Simulation summary

At the HSE06 on r²SCAN geometries level, an O atom (bonded to 1 In and 2 Ga at 1.83 to 2.44 Å) in amorphous 1:4:1 indium-gallium-zinc oxide (non-defective cell, melt-quench realization 4) (remark: such values missed their lab check; a learned potential made the glass) shows a ¹⁷O quadrupolar coupling constant C_Q of 6.07 MHz.

According to PBEsol ΔSCF on r²SCAN+rVV10 geometries, a C atom (in a molecule with no bond to the surface; bonded to H, C and S; one of 2 alike) of intact adsorbed thiophene on amorphous HfO2 with 6.7 OH groups/nm² (areal coverage of 0.84 per square nanometer) (remark: not checked against measurements; one small patch, and a learned potential made the glass) has a core-level C 1s binding-energy shift (relative to C bonded to H, C and S in gaseous thiophene) of -1.20 eV.